## CdHg₂SeTe₂ (Cmc2₁), (100) surface plane, 6.7 Å film
r2SCAN meta-GGA results
E_vac − E_CBM: 4.03 eV

## PdTl₂Cl₆ (Fm3̄m), (111) surface plane, 11.2 Å film
optB88-vdW results
E_vac − E_CBM: 6.15 eV

## SnPt₃S₈, neutral vacancy on the sulfur sublattice (V(S)) (site 2 of 4) in a sheet, 36-atom cell
HSE06 hybrid DFT results
remark: doubtful
E_vac − E_CBM: 5.12 eV

## CsKO (C2/m), (001) surface, 20.3 Å film
HSE06 hybrid DFT results
E_vac − E_CBM: 0.97 eV